Simulation summary

According to PBEsol, Au₂ZnSnSeTe₃ in #8 has a DOS near EF (about ±0.2 eV) of 0.212 states/eV per atom.